r²SCAN run on BiF6Ni in R-3, point defect Ge_Bi, 1 in every 4 substituted (remark: doubtful) finished: net spin moment of the cell = 5 μB
WC run on O3SrTc, slab cut parallel to the (110) plane, ~10 Å thick, indexed on the ordered crystal's axes finished: ionization potential = 3.37 eV
PBEsol+D3 run on AuLaSSrTe2 in Cmcm, point defect K_Sr, 1 in every 6 substituted (remark: doubtful: it includes the strain energy of another functional's geometry) finished: substitution energy = 2.77 eV
r²SCAN+D3(BJ) run on orthorhombic perovskite InO3Y, (001) surface, 10.9 Å thin film finished: surface energy = 1.68 J/m²
r²SCAN run on C40 Ge2Ta finished: density of states within about 0.4 eV of the Fermi level = 0.299 states/eV per atom, shear modulus (Hill average) = 117.6 GPa, Young's modulus (Hill average) = 284.7 GPa, elastic constant C11 = 297.6 GPa, elastic constant C12 = 78.10 GPa, elastic constant C13 = 79.78 GPa
HSE06 run on CuGa2Te4 in I-42m (remark: doubtful: it includes the strain energy of another functional's geometry) finished: formation energy = -0.32 eV per atom
PBEsol run on C4CoN6 in Pnnm, point defect Al_Co, 1 in every 4 substituted finished: net spin moment of the cell = 2 μB, largest spin moment on one atom = 0.796 μB
r²SCAN+SOC run on Sc3Ir2Zn in P4/mmm, (110) surface, 6.7 Å film finished: work function = 3.89 eV
rev-vdW-DF2 run on Ag8Ga in I4/mmm, (110) surface, 12.1 Å thin film (remark: doubtful: it includes the strain energy of another functional's geometry) finished: surface energy = 1.15 J/m²
PBEsol run on CdO3Zn2 in I-4m2, point defect Fe_Zn, 1 in every 10 substituted (remark: doubtful: the moment doesn't fit the electron count, so bands are partly filled on this k-mesh) finished: net spin moment of the cell = 4.815 μB, largest spin moment on one atom = 3.617 μB
AM05 run on Sr4Sb2O in I4mm, (100) surface, 7.4 Å film finished: work function = 2.22 eV
r²SCAN+rVV10 run on Sr4PbSe5 in I4/m, (100) surface, 19.6 Å film finished: surface energy = 0.62 J/m²
PBEsol run on trirutile NiO6Sb2, (100) surface, 4.7 Å thin film finished: surface energy = 1.27 J/m²
r²SCAN run on Sc4ZrNi2Bi in Fmmm, Sb substituting for Bi, 1 in 4 finished: density of states within about 0.4 eV of the Fermi level = 0.945 states/eV per atom
BEEF-vdW run on MoAl5 in P6322, Ti substituting for Mo, 1 in 6 finished: density of states within about 0.4 eV of the Fermi level = 0.288 states/eV per atom
r²SCAN+rVV10 run on In4NP3 in Amm2, neutral In vacancy (next to 4 P), 32-atom cell, from the pure elements finished: formation energy = 2.06 eV
LDA run on FeSi in Pm-3m, Cu substituting for Si, 1 in 16 (remark: doubtful: it includes the strain energy of another functional's geometry) finished: substitution energy = 1.14 eV
SG4 run on AuAg5Zn6 in Cmmm finished: density of states within about 0.4 eV of the Fermi level = 0.243 states/eV per atom
r²SCAN run on RuCo2Cu in R3m, Mn substituting for Co (site 4 of 4), 25% Mn finished: density of states within about 0.4 eV of the Fermi level = 0.922 states/eV per atom, spin polarisation near the Fermi level = -24.40 %, net spin moment of the cell = 9.211 μB, largest spin moment on one atom = 3.486 μB
HSEsol run on 4Hc-Se2Ta, point defect Hf_Ta (site 1 of 2), 1 in every 16 substituted (remark: doubtful: the cells may differ in a second way, such as a distortion that only some of them made, so their differences needn't come from the stated change) finished: density of states within about 0.4 eV of the Fermi level = 0.411 states/eV per atom
evGW0@r²SCAN run on rutile O2Sn finished: theoretical band gap = 3.19 eV [experiment: band gap 3.5 eV (n-type electrode)]
SOGGA run on Ba2CdSb2 in Ibam (remark: doubtful: it includes the strain energy of another functional's geometry) finished: formation energy = -0.83 eV per atom
r²SCAN run on K2PtTe2 in C2/m, Cl substituting for Te, 1 in 14 (remark: doubtful: the result may have an error that comes from the set-up or the analysis) finished: mean distance from the doped site to its 2 nearest neighbours = 2.893 Å
LDA run on La3O6Y in Cm (remark: doubtful: it includes the strain energy of another functional's geometry) finished: energy of mixing from La2O3 and Y2O3 in the P-3m1 structure = 18.28 meV/atom